Simulation summary

Calculations on LiMgAl4 [F-43m] with MACE-MPA-0 (machine-learned potential) yield an average volume per atom of 18.6 Å³ per atom.

Calculations on NbRu5NiAl5 [I-4m2] with PBEsol yield an average volume per atom of 13.4 Å³ per atom.